HfO2(-111) (monoclinic, hydroxylated, 2.3 terminal OH nm⁻² + 2.3 bridging OH nm⁻²), Hf atom (in C2H7HfNO; bonded to O and N, and to 3 O of the surface) of the adsorbed product of the step (O)2Hf(NMe2)2* + H2O → (O)2Hf(NMe2)(OH)* + HNMe2 (earlier: Hf(NMe2)4 binds at O-H and loses NMe2 as HNMe2, then the grafted group loses NMe2 as HNMe2 to another O-H), adsorbed at a surface density of 0.76 × 10¹⁴ per cm² by PBEsol ΔSCF on r²SCAN+rVV10 geometries (remark: its lab check passed, but had no case like this; its calibration, in a metal, may not carry over; the product may have lower forms; less sure for a transition metal in a compound) => Hf 4f7/2 binding energy (referenced to the vacuum level of the adsorbate-free surface, calibrated to one measured line) 20.63 eV